Within a collision-limit estimate on ωB97M-V//PBE0-D3(BJ), the gas-phase reaction PMe2(OiPr) → PMe2 + OiPr (remark: not checked against measurements) is found to have a log10 of an upper bound on the high-pressure rate constant in s⁻¹ (200 °C) of -20.4, a log10 of an upper bound on the high-pressure rate constant in s⁻¹ (300 °C) of -13.4 and a log10 of an upper bound on the high-pressure rate constant in s⁻¹ (400 °C) of -8.5. Within r²SCAN+rVV10 with HSE06 band edges, Cu on In's site in In3AlAs4 (P-43m) (an ordered alloy) (remark: such peaks were too low in GaN; this method missed its lab check on levels) is found to have an emission peak if radiative (hole capture at charge -2) of 0.63 eV. gas-phase cleavage of the parent ion AlH3⁺ into the fragment ion AlH2⁺ and atomic H was studied in ωB97M-V//ωB97X-D3(BJ) (remark: not checked against measurements), where its dissociation energy at 0 K equals 0.23 eV. a 2-atom Rh cluster on bare InP(110) (lowest form found, including any reaction with the surface) was studied in PBEsol (remark: the same calculation in r2SCAN+rVV10 missed its lab check; an atom lies within the surface; it reacts with the surface, and a lower structure may well be missing), where its binding energy per atom against isolated adatoms (positive if bound) equals 1.15 eV, its energy per atom relative to the bulk metal equals 0.19 eV and its binding energy per atom against free atoms (positive if bound) equals 6.49 eV.